First-principles data

[optB88-vdW//rev-vdW-DF2] reaction Ni(iPr-dad)2* → Ni(CH3CH(CH3)NCHCHNC(CH3)CH3)(iPr-dad)* + H* on Al/Ni-terminated NiAl(110) precovered with 0.6 iPr-dad per nm², 1.64 nm² cell, iPr-dad: 1,4-diisopropyl-1,4-diazabutadiene (remark: the same calculation in rev-vdW-DF2 missed its lab check on clean surfaces' barriers): energy barrier for the surface reaction from the adsorbed initial state = 0.83 eV, ΔΔE_TS (covered − clean, each vs. gas phase) = 0.03 eV
[r2SCAN+rVV10//rev-vdW-DF2] the reaction SiCl2I* → SiClI* + Cl* on Ni/Si-terminated NiSi(010) (axes b < a < c) (remark: the same calculation in rev-vdW-DF2 missed its lab check): energy barrier for the surface reaction from the adsorbed initial state = 0.23 eV